Computed values

| Compound | Symmetry | Case | Method | max. displacement of host atoms [Å] |
|---|---|---|---|---|
| AlCu5Ag6 | Amm2 | O_i (q = 0), 36-atom supercell | r2SCAN | 0.319 |